First-principles data

With r2SCAN meta-GGA, we obtain for the (11-4) monoclinic Ta8MoGa2Sn surface (C2/c, monoclinic) a work function of 4.0 eV.
With r2SCAN meta-GGA, we obtain for rhombohedral MgGa2HfN4 (R-3m, rhombohedral) a high-frequency dielectric constant ε_∞ of 6.36, a lowest zone-centre optical mode frequency of 65 cm^-1, a highest Γ-point phonon frequency including LO–TO splitting of 894 cm^-1 and a mean polar phonon frequency of 284 cm^-1.
With r2SCAN meta-GGA, we obtain for the (001) tetragonal TcOs2Al3Ge2 surface (P4/mmm, tetragonal) a surface energy of 1.6 J m-2.
Calculations on cubic NiAlSi (F-43m, cubic) (spin-orbit: if heavy) with linear response in r²SCAN yield a dimensionless e-ph coupling constant of 0.37.
Calculations on NbBeB (P63/mmc) (spin-orbit: if heavy) with phonons alone in r²SCAN, at 300 K yield a ρ_ph(300 K) from r2SCAN with any SOC correction of 11.63 μΩ-cm and an electron MFP at room temperature (r²SCAN, incl. SOC correction if any) of 31.3 nm.
With r2SCAN meta-GGA, we obtain for rhombohedral La2Zn17 (R-3m, rhombohedral) a crystal density of 7.46 g/cm3, a decomposition energy (negative if stable) of -2 meV/atom, an E_coh per atom of 2.03 eV per atom and a DOS at E_F of 0.21 per eV per atom.
With GGA-PBEsol, we obtain for Sc2ZrC4 (P4/mmm) an incompressibility of 172 GPa.
With HSE06 hybrid DFT, we obtain for Pt2GeP2S (Pca21) a net magnetization of 0.0 μB/atom.